crystal; system; theory; remark; Et − Ev (0/-1), a-Al2O3 [eV]
O_i near the a-Al2O3/a-SiO2 interface; d = 0.5 Å into a-Al2O3 (interface 2), coordination 1 O + 1 Si for charge +1 and 1 Al + 1 Si for charge -2; r2SCAN meta-GGA; "one site in one model; the glass itself may hold the carrier; the defect moves or rebonds away from this site; the same calculation in HSE06 missed its lab check"; 0.78